zinc adatom on magnesium (0001) / transition-state theory on r²SCAN+rVV10 (remark: this method missed its lab check on barriers; only a scale, as the barrier is under 3 kT) / per-path rate constant for hopping in the lowest-barrier direction at 25 °C: 2.6e+11 s⁻¹ / per-path rate constant for hopping in the lowest-barrier direction at 100 °C: 3.7e+11 s⁻¹ / per-path rate constant for hopping in the lowest-barrier direction at 250 °C: 5.7e+11 s⁻¹ / per-path rate constant for hopping in the lowest-barrier direction at 400 °C: 7.1e+11 s⁻¹
rutile TiO₂, substitutional Mo impurity at the Ti site (Mo_Ti), charge +1, spin 1/2, about Cs symmetry, nucleus: Ti with 6 O at 1.94 to 2.01 Å, 3.6 Å from the atom with the most spin, mean of 2 alike / DD-PBE0 on HSE06 geometries (remark: hardly checked against measurements for such a metal; its structure isn't quite that of the measured centre) / ⁴⁷Ti isotropic hyperfine coupling constant: -3.91 MHz / dipolar hyperfine constant T for ⁴⁷Ti (A∥ = a_iso + 2T): -0.53 MHz
polar Pca2₁ phase of HfO₂ with 6.25 cat.% Ti, biaxially strained (+2%) (001) film, single Hf₃₀Ti₂O₆₄ SQS, coherent polarization reversal by exchange of the polar and nonpolar spacer layers / GGA-PBEsol (remark: not checked against measurements; probably an upper bound) / ferroelectric switching barrier: 8.1 meV per formula unit
MgAl2O4 (Fd-3m), spinel structure, in shear on (111) along [1-10], other stresses relaxed / r²SCAN / Cauchy shear stress at 1.4% shear strain: 1.10 GPa / Cauchy shear stress at 3.5% shear strain: 2.72 GPa / Cauchy shear stress at 7% shear strain: 5.25 GPa / Cauchy shear stress at 10.5% shear strain: 7.46 GPa / Cauchy shear stress at 14% shear strain: 9.25 GPa / Cauchy shear stress at 17.5% shear strain: 10.6 GPa
hydroxylated m-HfO₂(001) slab carrying 7.6 bridging OH groups per square nanometre, reaction O-H* + O-ZnEt* → (O)2Zn* + C2H6 (later ligand exchange; following O-H* + ZnEt2 → O-ZnEt* + C2H6; the grafted Zn is bonded to two O and one OH of the surface), simulation cell of area 1.06 nm² / RPBE//r²SCAN+rVV10 (remark: not checked against measurements) / E(separated products) − E(initial state): 0.76 eV / ΔE_rxn,sep at the best site found: -0.11 eV
amorphous indium gallium zinc oxide with an atomic ratio of In:Ga:Zn = 1:3:6, O atom (bonded to 2 Ga and 1 Zn at 1.83 to 1.94 Å), defect-free, melt-quenched sample 7 / HSE06 on r²SCAN geometries (remark: such values missed their lab check; a learned potential made the glass) / ¹⁷O quadrupolar coupling constant C_Q: 5.84 MHz
cubic hafnium(IV) carbide (Fm-3m), Mn-on-C substitution, rich limits from the elemental reference phases or the onset of spontaneous vacancy formation, neglecting secondary compound phases / r²SCAN (remark: not checked against measurements) / solution energy of Mn under Hf-rich conditions, relative to bulk Mn: 5.14 eV / solution energy of Mn under C-rich conditions, relative to bulk Mn: 6.58 eV
amorphous indium gallium zinc oxide with an atomic ratio of In:Ga:Zn = 2:3:1, Zn atom (bonded to 4 O; 3.47 Å from the defect) at an O vacancy holding one H (charge +1; as H on metal; the missing O was bonded to 2 In and 2 Ga; nearest metals Ga at 1.9 Å, Ga at 2.2 Å, In at 2.4 Å, In at 2.4 Å and Zn at 3.5 Å) / r²SCAN (remark: not checked against measurements; a learned potential made the glass; without the cell's charged background, about 0.2 eV higher per unit of positive charge; with the core hole its sign may differ) / initial-state Zn 1s core-level binding energy shift relative to the Zn average in the defect-free film: -0.09 eV / initial-state ΔBE(Zn 1s) vs. the same atom without the defect: 0.04 eV
an O vacancy near the interface of amorphous Al2O3 on ZnO(11-20), 5.5 Å into the ZnO from interface 1, at a site bonded to 4 Zn / TASK (remark: one site in one model; the same calculation in HSE06 missed its lab check) / effective U for charge state +1: -0.72 eV
(110) surface of silicon with every outermost atom terminated by a single hydrogen atom, etch step (*Si)(*SiH)Si(OH)2 + H2O(g) → (*SiH)Si(OH)3 + *SiH (H2O breaking the Si-Si back bond; once the site has reacted with 1 H2O), in-plane cell area of 1.25 nm² / HSE06-D3(BJ)//r²SCAN+rVV10 (remark: not checked against measurements) / ΔE_ads prior to reaction (< 0 when bound): -0.47 eV / reaction energy ΔEr (product relative to isolated reactants): -1.37 eV
ZnO, substitutional C impurity at the O site (C_O), total magnetic moment 0 μB for q = +6 and 1 μB for q = +5, metastable configuration at q = +6 / HSE (remark: one charge is never the lowest (negative U); an unsure charge correction; one vibration describes it poorly; such values missed their lab check) / HR factor, q = +6, starting at the q = +5 geometry: 87 / effective phonon energy at charge +6, +6/+5 configuration coordinate: 16 meV / effective phonon energy at charge +5, +6/+5 configuration coordinate: 14 meV
amorphous indium gallium zinc oxide with an atomic ratio of In:Ga:Zn = 3:1:1, O atom (bonded to 3 In; to 4 In without the defect; 3.64 Å from the defect) at an O vacancy holding two H (charge 0; as two H on metals; the missing O was bonded to 2 In and 1 Ga; nearest metals In at 1.8 Å, Ga at 2.0 Å, In at 2.9 Å, Zn at 3.1 Å and In at 3.3 Å) / HSE06 on r²SCAN geometries (remark: such values missed their lab check; a learned potential made the glass; includes a lasting rearrangement of the glass) / ¹⁷O quadrupolar coupling constant C_Q: 3.54 MHz
transition state of the gas-phase ligand exchange Ni(Me-amd)2 + BH3 → NiH(Me-amd) + BH2N(C(CH3)(NCH3))(CH3), singlet path, step 2 of 2; Me-amd: N,N'-dimethylacetamidinate / ωB97X-D3(BJ) (remark: spin-contaminated) / distance between the Ni and N atoms whose bond is broken in the reaction: 1.92 Å / Ni-N Mayer bond order (bond broken by the reaction): 0.50 / distance between the B and H atoms whose bond is broken in the reaction: 2.30 Å / B-H Mayer bond order (bond broken by the reaction): 0.13 / r(Ni–H) for the bond made in the reaction: 1.48 Å / MBO of the Ni–H bond that forms in the reaction: 0.86
TiN(100) with each replaced N exchanged for 2 O, 8.4 per nm², starting from the bare surface, recoil ejection of Ti from the surface, Ti knocked outward at 0° to the surface normal, starting 0.61 Å below the highest atom, 4 Ti-O bonds to the substrate, 0.71 nm² supercell at 0 K / RPBE on r²SCAN geometries (remark: not checked against measurements; the free atom's calculated spin isn't the real one's) / unrelaxed removal energy of neutral Ti (all atoms fixed): 13.82 eV
O₂* on Ru(101̄5) at an EtCp precoverage of 1.8 nm⁻², A = 1.69 nm² / optB88-vdW//rev-vdW-DF2 (remark: the same calculation in rev-vdW-DF2 missed its lab check on clean surfaces; an adsorbed state may be short-lived; it may split as it lands) / adsorption energy E_ads (negative = bound): -2.30 eV
amorphous SiO₂ bearing 2.1 trimethylsiloxy (OSiMe3) groups and 2.1 OH groups per nm², recoil ejection of OH from the surface, T = 0 K, supercell area 1.45 nm², outward normal recoil of the whole OH species, with its O atom 4.09 Å deeper than the topmost atom and 1 O–Si bond to the surface / PBEsol on r²SCAN geometries (remark: not checked against measurements; a learned potential made the glass) / frozen-fragment dissociation energy for loss of neutral OH: 6.37 eV